Computed values

amorphous HfO2 with 6.7 OH per nm², reaction O-H* + HfCp(OMe)3 → O-Hf(C5H5)(OMe)2* + MeOH (HfCp(OMe)3 = (cyclopentadienyl)trimethoxohafnium) at a full inhibitor layer of aniline (bound by aniline + OH* → C6H6N* + H2O; 4.2 per nm²), less one molecule per cell,, 1.19 nm² cell, gas at 10 Pa by transition-state theory on r2SCAN+rVV10 (remark: not checked against measurements; from a constrained structure, not a true saddle; one patch of a glass that a learned potential made; the top may be a constrained point on the way into the layer; with estimated vibrations) => log₁₀ of the net reaction rate per surface site (s⁻¹) at 150 °C, side reactions ignored 0.6, log₁₀ of the net reaction rate per surface site (s⁻¹) at 250 °C, side reactions ignored 0.0, log₁₀ of the net reaction rate per surface site (s⁻¹) at 350 °C, side reactions ignored -1.5
amorphous SiO2 with 4.1 OH per nm², reaction Mo(MeCp)(CO)2(NO) → Mo(MeCp)(CO)(NO)* + CO (Mo(MeCp)(CO)2(NO) = dicarbonyl(methylcyclopentadienyl)(nitrosyl)molybdenum) at a full inhibitor layer of acetic acid (bound by AcOH + OH* → C2H3O2* + H2O; 3.4 per nm²), less one molecule per cell,, 1.45 nm² cell, gas at 10 Pa by transition-state theory on optB88-vdW//r2SCAN+rVV10 (remark: not checked against measurements; an unconfirmed saddle; one patch of a glass that a learned potential made; the slab has a lower form; with estimated vibrations) => log₁₀ of the net reaction rate per surface site (s⁻¹) at 150 °C, side reactions ignored -12.0, log₁₀ of the net reaction rate per surface site (s⁻¹) at 250 °C, side reactions ignored -10.1, log₁₀ of the net reaction rate per surface site (s⁻¹) at 350 °C, side reactions ignored -8.8
TiN(111) with a full layer of O in the places of the next N, and H on one O in three, carrying the product of O-H* + WCl5 → O-WCl4* + HCl, H2 adsorbed, 0.93 nm² supercell, gas pressure 10 Pa by transition-state theory on r2SCAN+rVV10 (remark: not checked against measurements; the precursor's own reaction is doubtful) => log10 of the equilibrium fractional coverage by the intact molecule at 250 °C, ignoring reactions -10.4
clean W(110), reaction MoO2Br2 → MoO2Br* + Br* at a full inhibitor layer of (dimethylamino)trimethylsilane (bound by SiMe3(NMe2) → SiC5H14N* + ½ H2; 2.0 per nm²), cell footprint 1.48 nm² by optB88-vdW//r2SCAN+rVV10 (remark: not checked against measurements; a higher saddle may lie on the way) => TS energy relative to separated reactants -3.60 eV, reaction barrier from the adsorbed state 0.37 eV, shift of the transition-state energy by the inhibitor, inhibited less uninhibited surface, each at its best site 1.36 eV